Calculated properties

- AlH3F adsorbed on Al/Rh-terminated RhAl(110): rev-vdW-DF2 (remark: this method missed its lab check) formation energy relative to Al(s), HF(g) and H2(g) -3.69 eV